regular Si-Si bond site in the near-interface region of SiO2 on (001)-oriented Si0.75Ge0.25 pseudomorphically strained to Si, 1.6 Å into the Si0.75Ge0.25 from interface 1, total charge 0, reaction: Si-Si + HF → Si-F + H-Si | RPBE (remark: one path at one site in one model; the products have a lower arrangement; not checked against measurements) | FS energy referenced to the separated reactants, neutral site and gas-phase HF 0.73 eV
a regular Si-O bond near the interface of amorphous HfO2 on amorphous SiO2, 1.3 Å into the amorphous SiO2 from interface 1, total charge 0, reaction: Si-O + HF → Si-F + H-O | r²SCAN (remark: one path at one site in one model; an end point may not be fully relaxed; not checked against measurements) | FS energy referenced to the separated reactants, neutral site and gas-phase HF 1.10 eV
host In-O bond close to the interface of an amorphous Al2O3 film on amorphous InGaZnO4, 3.3 Å into the amorphous InGaZnO4 from interface 2, total charge 0, reaction: In-O + HF → In-F + H-O | HISS (remark: one path at one site in one model; not checked against measurements) | FS energy referenced to the separated reactants, neutral site and gas-phase HF -0.71 eV
a regular Hf-O bond near the interface of amorphous HfO2 on amorphous InGa3Zn2O8, 1.6 Å into the amorphous HfO2 from interface 2, total charge 0, reaction: Hf-O + HF → Hf-F + H-O | HISS (remark: one path at one site in one model; not checked against measurements) | FS energy referenced to the separated reactants, neutral site and gas-phase HF -0.37 eV